| compound | space group | system | method | result |
|---|---|---|---|---|
| ordered ZnSe0.125Te0.875 | Cm, no. 8 | neutral native Zn interstitial, 32-atom host supercell | HSE06 hybrid DFT | theoretical widest band gap in the vicinity of the Fermi level 0.482 eV; theoretical gap between the highest occupied and lowest unoccupied levels 0.294 eV |
| CrRh3Pt2 | Cm, no. 8 | - | PET-OMat-S (machine-learned potential) | modulus of rigidity (Hill average) 98.37 GPa; E_Hill 259.6 GPa; Γ-point frequency of the computational cell's topmost phonon branch 250.0 cm⁻¹; Poisson's ratio (Hill) 0.320; longitudinal sound speed in the polycrystalline material 5.031 km s⁻¹; polycrystalline transverse sound velocity 2.591 km s⁻¹ |
| InSn3Bi | P21/m | (010) surface, 6.0 Å film | HISS+SOC | D(E) averaged from about 0.2 eV below to about 0.2 eV above EF 0.381 states/eV per atom |
| BaNi4O8 | R-3m, no. 166 | - | OFR2 | D(E) averaged from about 0.4 eV below to about 0.4 eV above EF 0.569 states/eV per atom; spin polarization P close to the Fermi level 70.10 %; largest single-site spin moment (m_max) 0.838 Bohr magnetons |